Simulation summary

crystal  space group  case  theory  remark  result
Cd6As  P4/mmm  -  r2SCAN+rVV10, for the best-conducting or the mean polarisation  -  energy of the lowest plasmon for the best-conducting or the mean polarisation 8.80 eV
MgCd  Pmma  -  r2SCAN, for the best-conducting or the mean polarisation  -  energy of the lowest plasmon for the best-conducting or the mean polarisation 9.18 eV
SrRh4Ge6  P-6m2  wavelength: 633, thickness: 10  PBEsol, for the best-conducting or the mean polarisation  -  energy of the lowest plasmon for the best-conducting or the mean polarisation 17.45 eV
Y7Ru2Rh4Cl2  I4/mmm  wavelength: 633, thickness: 10  r2SCAN+rVV10, for the best-conducting or the mean polarisation  -  energy of the lowest plasmon for the best-conducting or the mean polarisation 10.63 eV
tetragonal BaNi2As2  I4/mmm  -  r2SCAN+rVV10, for the best-conducting or the mean polarisation  -  energy of the lowest plasmon for the best-conducting or the mean polarisation 12.95 eV
BaCd2  Imma  -  r2SCAN+rVV10, for the best-conducting or the mean polarisation  -  energy of the lowest plasmon for the best-conducting or the mean polarisation 7.77 eV
PtBeSi  Pnma  -  r2SCAN, for the best-conducting or the mean polarisation  above a zero of ε1 at 1.76 eV that is too damped to count  energy of the lowest plasmon for the best-conducting or the mean polarisation 20.87 eV
CsRbAu  C2/m  -  r2SCAN, for the best-conducting or the mean polarisation  above a zero of ε1 at 1.81 eV that is too damped to count  energy of the lowest plasmon for the best-conducting or the mean polarisation 4.49 eV
Zr2PTe2  R-3m  -  r2SCAN, for the best-conducting or the mean polarisation  above a zero of ε1 at 1.35 eV that is too damped to count  energy of the lowest plasmon for the best-conducting or the mean polarisation 7.65 eV
BaAc2Te2Se  Immm  -  r2SCAN+rVV10, for the best-conducting or the mean polarisation  -  energy of the lowest plasmon for the best-conducting or the mean polarisation 1.86 eV
Ba2CaHg2  I4/mmm  -  r2SCAN, for the best-conducting or the mean polarisation  -  energy of the lowest plasmon for the best-conducting or the mean polarisation 6.84 eV
TiReTc  P-3m1  -  r2SCAN, for the best-conducting or the mean polarisation  above a zero of ε1 at 0.52 eV that is too damped to count  energy of the lowest plasmon for the best-conducting or the mean polarisation 12.09 eV
CsNb9S18  P-6m2  wavelength: 555, thickness: 200  PBEsol, for the best-conducting or the mean polarisation  -  energy of the lowest plasmon for the best-conducting or the mean polarisation 1.05 eV
SrTl3  Pm-3m  -  r2SCAN, for the best-conducting or the mean polarisation  above a zero of ε1 at 4.43 eV that is too damped to count  energy of the lowest plasmon for the best-conducting or the mean polarisation 9.94 eV
Lu4PbC2Sb  P-6m2  wavelength: 633, thickness: 10  r2SCAN+rVV10, for the best-conducting or the mean polarisation  -  energy of the lowest plasmon for the best-conducting or the mean polarisation 15.65 eV; photon energy at which transitions between bands give an ε2 of 1 for the best-conducting or the mean polarisation 0.40 eV
ZrPt  Pm-3m  -  r2SCAN, for the best-conducting or the mean polarisation  -  energy of the lowest plasmon for the best-conducting or the mean polarisation 2.68 eV
CaNi2Zn2  I4/mmm  wavelength: 633, thickness: 10  PBEsol, for the best-conducting or the mean polarisation  above a zero of ε1 at 5.71 eV that is too damped to count  energy of the lowest plasmon for the best-conducting or the mean polarisation 11.40 eV
LuOsSi  Pnma  -  r2SCAN, for the best-conducting or the mean polarisation  -  energy of the lowest plasmon for the best-conducting or the mean polarisation 19.43 eV
CaPtCd  P-62m  wavelength: 633, thickness: 10  r2SCAN, for the best-conducting or the mean polarisation  -  energy of the lowest plasmon for the best-conducting or the mean polarisation 7.55 eV
Pt3Sb  I4/mmm  -  r2SCAN, for the best-conducting or the mean polarisation  -  energy of the lowest plasmon for the best-conducting or the mean polarisation 14.16 eV
Li2Mg2In  R-3m  wavelength: 300, thickness: 10  PBEsol, for the best-conducting or the mean polarisation  above a zero of ε1 at 0.87 eV that is too damped to count  energy of the lowest plasmon for the best-conducting or the mean polarisation 10.59 eV
Mg3Sn  P63/mmc  -  r2SCAN, for the best-conducting or the mean polarisation  -  energy of the lowest plasmon for the best-conducting or the mean polarisation 12.52 eV
CaGeSi  I41md  wavelength: 300, thickness: 10  PBEsol, for the best-conducting or the mean polarisation  -  energy of the lowest plasmon for the best-conducting or the mean polarisation 14.14 eV
MgHgIn  I4mm  -  r2SCAN, for the best-conducting or the mean polarisation  -  energy of the lowest plasmon for the best-conducting or the mean polarisation 10.26 eV
1T-TiTe2  P-3m1  -  r2SCAN, for the best-conducting or the mean polarisation  above a zero of ε1 at 0.45 eV that is too damped to count  energy of the lowest plasmon for the best-conducting or the mean polarisation 5.96 eV
Ta3SeS5  P31m  -  r2SCAN+rVV10, for the best-conducting or the mean polarisation  -  energy of the lowest plasmon for the best-conducting or the mean polarisation 21.89 eV
YAu2  I4/mmm  -  r2SCAN, for the best-conducting or the mean polarisation  -  energy of the lowest plasmon for the best-conducting or the mean polarisation 10.89 eV
BaIn4  I4/mmm  -  r2SCAN+rVV10, for the best-conducting or the mean polarisation  -  energy of the lowest plasmon for the best-conducting or the mean polarisation 10.68 eV
Sc2Ni12P7  P-6  -  r2SCAN, for the best-conducting or the mean polarisation  above a zero of ε1 at 1.48 eV that is too damped to count  energy of the lowest plasmon for the best-conducting or the mean polarisation 20.56 eV
LiAuAs  F-43m  -  r2SCAN, for the best-conducting or the mean polarisation  -  energy of the lowest plasmon for the best-conducting or the mean polarisation 14.48 eV
Lu3In  Pm-3m  -  r2SCAN, for the best-conducting or the mean polarisation  above a zero of ε1 at 0.79 eV that is too damped to count  energy of the lowest plasmon for the best-conducting or the mean polarisation 13.31 eV
WI2F6  Cmmm  -  r2SCAN, for the best-conducting or the mean polarisation  -  energy of the lowest plasmon for the best-conducting or the mean polarisation 3.72 eV